Computed values

* InGaZnO4 in P2/m, Ti on Ga's site, with its cations ordered, in its lowest form at each charge: DD-r2SCAN (remark: not checked against measurements) lowest principal value of the elastic dipole (positive if it expands the crystal) (charge +1, Fermi level at the valence band top) 1.0 eV, middle principal value of the elastic dipole (positive if it expands the crystal) (charge +1, Fermi level at the valence band top) 2.0 eV, highest principal value of the elastic dipole (positive if it expands the crystal) (charge +1, Fermi level at the valence band top) 8.3 eV
* α-GaN, Mg–H defect pair (Mg_Ga–H_i), in its lowest form at each charge: r²SCAN (remark: not checked against measurements) lowest principal value of the elastic dipole (positive if it expands the crystal) (charge 0) 4.0 eV, middle principal value of the elastic dipole (positive if it expands the crystal) (charge 0) 8.3 eV, highest principal value of the elastic dipole (positive if it expands the crystal) (charge 0) 9.1 eV